DFT results

According to r²SCAN, P_Zn in zincite (zinc oxide) (charge state +3) (remark: such values missed their lab check, which had only other elements) has an initial-state Zn 2p BE shift vs. the perfect crystal (avg. of 10 atoms, 3.3 Å from defect center) of 1.59 eV.